First-principles data

Within r2SCAN meta-GGA, Ba3Co(CN)3 (space group P63/m) is found to have an electron density-of-states effective mass of 1.0 m₀, a Nc at 300 K of 2.6e+19 cm^-3, an energy offset of the second conduction band from the first of 0.48 eV, a valence-band hole effective mass of 1.7 m₀, a hole DOS mass mdh of 5.1 m₀ and a Nv at 300 K of 2.9e+20 cm^-3.
Fe(SeO3)2 (space group P21/c) was studied in r2SCAN+U, where its electron density-of-states effective mass equals 4.4 m₀, its Nc at 300 K equals 2.3e+20 cm^-3, its energy of the next same-spin conduction band above the lowest conduction band equals 0.00 eV, its absolute energy difference between the majority- and minority-spin conduction band edges equals 1.53 eV, its valence-band hole effective mass equals 2.4 m₀ and its hole DOS mass mdh equals 1.7 m₀.
Within r2SCAN+U, Ba2Co2PaO6 (space group R-3m) is found to have an electron density-of-states effective mass of 7.0 m₀, a Nc at 300 K of 4.6e+20 cm^-3, an energy of the next same-spin conduction band above the lowest conduction band of 0.01 eV, a valence-band hole effective mass of 7.3 m₀, a hole DOS mass mdh of 12 m₀ and a Nv at 300 K of 1e+21 cm^-3.
Within r2SCAN meta-GGA, Cs3(B12H12)Br (space group R-3m) is found to have an electron density-of-states effective mass of 0.42 m₀, a Nc at 300 K of 6.8e+18 cm^-3, an energy offset of the second conduction band from the first of 0.38 eV, a valence-band hole effective mass of 2.7 m₀, a hole DOS mass mdh of 12 m₀ and a Nv at 300 K of 1e+21 cm^-3.
Within r2SCAN meta-GGA, BaBiRuO6 (space group P312) is found to have an electron density-of-states effective mass of 5.6 m₀, a Nc at 300 K of 3.3e+20 cm^-3, an energy of the next same-spin conduction band above the lowest conduction band of 0.26 eV, a valence-band hole effective mass of 24 m₀, a hole DOS mass mdh of 18 m₀ and a Nv at 300 K of 1.9e+21 cm^-3.
Within r2SCAN meta-GGA, LiLa2AgO2Se2 (space group P-4m2) is found to have an electron density-of-states effective mass of 0.35 m₀, a Nc at 300 K of 5.2e+18 cm^-3, an energy offset of the second conduction band from the first of 0.41 eV, a valence-band hole effective mass of 0.77 m₀, a hole DOS mass mdh of 1.8 m₀ and a Nv at 300 K of 6e+19 cm^-3.
Ba2NdPaAs4 (space group P2/m) was studied in r2SCAN+rVV10, where its electron density-of-states effective mass equals 0.49 m₀, its Nc at 300 K equals 8.6e+18 cm^-3, its energy offset of the second conduction band from the first equals 0.06 eV, its valence-band hole effective mass equals 0.35 m₀, its hole DOS mass mdh equals 0.39 m₀ and its Nv at 300 K equals 6.1e+18 cm^-3.
Within r2SCAN+U, Na2MnGa2O6 (space group C2/m) is found to have an electron density-of-states effective mass of 18 m₀, a Nc at 300 K of 2e+21 cm^-3, an energy of the next same-spin conduction band above the lowest conduction band of 0.02 eV, a valence-band hole effective mass of 2.8 m₀, a hole DOS mass mdh of 3.3 m₀ and a Nv at 300 K of 1.5e+20 cm^-3.
Within r2SCAN+rVV10, C8H8BrN3O2S (space group P-1) is found to have an electron density-of-states effective mass of 5.6 m₀, a Nc at 300 K of 3.3e+20 cm^-3, an energy offset of the second conduction band from the first of 0.06 eV, a valence-band hole effective mass of 5.5 m₀, a hole DOS mass mdh of 7.3 m₀ and a Nv at 300 K of 4.9e+20 cm^-3.
FrCuVF6 (space group Imma) was studied in r2SCAN+U, where its electron density-of-states effective mass equals 7.0 m₀, its Nc at 300 K equals 4.6e+20 cm^-3, its energy of the next same-spin conduction band above the lowest conduction band equals 2.41 eV, its absolute energy difference between the majority- and minority-spin conduction band edges equals 0.12 eV, its valence-band hole effective mass equals 6.4 m₀ and its hole DOS mass mdh equals 5.0 m₀.
Sr4SiP4 (space group P-43n) was studied in r2SCAN+rVV10, where its electron density-of-states effective mass equals 1.4 m₀, its Nc at 300 K equals 4.1e+19 cm^-3, its energy offset of the second conduction band from the first equals 0.00 eV, its valence-band hole effective mass equals 2.5 m₀, its hole DOS mass mdh equals 5.4 m₀ and its Nv at 300 K equals 3.2e+20 cm^-3.
Within r2SCAN+rVV10, RbAuS (space group Cmcm) is found to have an electron density-of-states effective mass of 0.78 m₀, a Nc at 300 K of 1.7e+19 cm^-3, an energy offset of the second conduction band from the first of 0.14 eV, a valence-band hole effective mass of 1.1 m₀, a hole DOS mass mdh of 1.2 m₀ and a Nv at 300 K of 3.5e+19 cm^-3.